Calculated properties

r²SCAN run on PtIn₆Ge₂O₉ (space group No. 225) finished: shear modulus = 56 GPa, Young's modulus = 149 GPa
r²SCAN run on ordered Sr₀.₂₅Ca₀.₇₅SnO₃ (space group No. 6) finished: shear modulus = 88 GPa, Young's modulus = 223 GPa
r2SCAN+rVV10 run on Cd5Se4S (space group I-4) finished: shear modulus = 15 GPa, Young's modulus = 41 GPa
r2SCAN+rVV10 run on Cu₅As (space group No. 65) finished: shear modulus = 48 GPa, Young's modulus = 131 GPa
r2SCAN+rVV10 run on Tl₂BiSbTe₄ (space group No. 10) finished: shear modulus = 21 GPa, Young's modulus = 53 GPa
r²SCAN run on Li₂MgGeO₄ (space group No. 7) finished: shear modulus = 46 GPa, Young's modulus = 117 GPa
r²SCAN run on Zr₈Sn (space group No. 139) finished: shear modulus = 40 GPa, Young's modulus = 107 GPa
r2SCAN+rVV10 run on Li₇Cu₂N₃ (space group No. 166) finished: shear modulus = 46 GPa, Young's modulus = 113 GPa
r²SCAN run on BaZnGeSe4 (space group Ama2) finished: shear modulus = 16 GPa, Young's modulus = 41 GPa
r²SCAN run on CsSi₃As₃ (space group No. 55) finished: shear modulus = 20 GPa, Young's modulus = 49 GPa
r²SCAN run on Sc₄PtAl (space group No. 216) finished: shear modulus = 35 GPa, Young's modulus = 93 GPa
r²SCAN run on NbCuGe (space group Pnma) finished: shear modulus = 84 GPa, Young's modulus = 216 GPa
r2SCAN+rVV10 run on InOBr (space group No. 59) finished: shear modulus = 23 GPa, Young's modulus = 56 GPa
r²SCAN run on Fe₆Ga₂B (space group No. 225) finished: shear modulus = 28 GPa, Young's modulus = 79 GPa
r2SCAN+rVV10 run on AgInTe₂ (space group No. 122) finished: shear modulus = 14 GPa, Young's modulus = 37 GPa
r²SCAN run on Pb2TeSe (space group R-3m) finished: shear modulus = 27 GPa, Young's modulus = 69 GPa